First-principles data

crystal & symmetry & system & functional & result \\
\hline
tetragonal SrAgF$_4$ & I4/mcm, #140 & on the lattice of CaAgF4 & HSE06 hybrid DFT & near-Fermi-level density of states (DOS, window half-width ≈ 0.4 eV) 0.446 states/eV per atom \\
orthorhombic Sr$_2$PdPtGe$_6$ & Amm2, #38 & - & DFT-LDA & near-Fermi-level density of states (DOS, window half-width ≈ 0.4 eV) 0.321 states/eV per atom; mixing enthalpy with respect to I4mm SrPdGe$_3$ and I4mm SrPtGe$_3$ 1.165 meV per atom \\
LaAu2Zn2 & Fmmm & - & DFT (PBEsol) & near-Fermi-level density of states (DOS, window half-width ≈ 0.4 eV) 0.544 states/eV per atom \\
monoclinic MnCoNi$_{10}$ & C2/m, #12 & - & DFT (PBEsol) & near-Fermi-level density of states (DOS, window half-width ≈ 0.4 eV) 1.263 states/eV per atom; spin polarization near the Fermi level -45.74 %; Voigt–Reuss–Hill shear modulus 111.9 GPa; polycrystalline Young's modulus (Hill) 287.9 GPa; highest Γ-point phonon frequency of the simulation cell 310.2 cm⁻¹; maximum site-projected spin moment 3.042 μ_B \\
BaMgGa3 & F222 & - & HSE06 hybrid DFT & near-Fermi-level density of states (DOS, window half-width ≈ 0.4 eV) 0.287 states/eV per atom \\
cubic Y$_6$InBiO$_2$ & Fm$\bar{3}$m, #225 & - & r2SCAN meta-GGA & near-Fermi-level density of states (DOS, window half-width ≈ 0.4 eV) 0.830 states/eV per atom; highest Γ-point phonon frequency of the simulation cell 359.8 cm⁻¹; mixing enthalpy with respect to Pm$\bar{3}$m Y$_3$InO and Pm$\bar{3}$m Y$_3$BiO 3.667 meV per atom \\
Sc2Cu3RhSi4 & C222 & - & DFT-LDA & near-Fermi-level density of states (DOS, window half-width ≈ 0.4 eV) 0.443 states/eV per atom \\
hexagonal Ti$_6$TaAlC$_4$ & P$\bar{6}$m2, #187 & - & HSE06 hybrid DFT & near-Fermi-level density of states (DOS, window half-width ≈ 0.4 eV) 0.363 states/eV per atom \\